First-principles data

- NiPtTe4 (space group C2/m): PBE+D3(BJ) mean distance from Ni to its 6 nearest neighbours 2.603 Å, mean distance from Pt to its 6 nearest neighbours 2.687 Å